| Crystal | Space group | Method | Remark | Sr2HfTiO6–Pb2HfTiO6 mixing energy (I4/m endmembers as reference) [meV per atom] |
|---|---|---|---|---|
| SrPbHfTiO6 | I-4 | PBE+U | doubtful: it includes the strain energy of another functional's geometry | -0.625 |